CHNH* dissociation to HCN* + H* over the hexagonal MoSi2(10-11) surface with Si termination was studied in rev-vdW-DF2, where its N-H distance in the transition state (breaking bond) equals 1.49 Å, its magnitude of the transition state's imaginary frequency (rigid slab) equals 1130 cm-1, its net Bader charge on the adsorbate in the transition state equals -1.75 e and its zero-point correction to the forward barrier equals -0.18 eV.
the bond scission of adsorbed CH3CNHC that gives CH3CNC* and H* on ruthenium (10-15) was studied in rev-vdW-DF2, where its N-H distance in the transition state (breaking bond) equals 1.46 Å, its magnitude of the transition state's imaginary frequency (rigid slab) equals 1255 cm-1, its net Bader charge on the adsorbate in the transition state equals -0.76 e and its zero-point correction to the forward barrier equals -0.19 eV.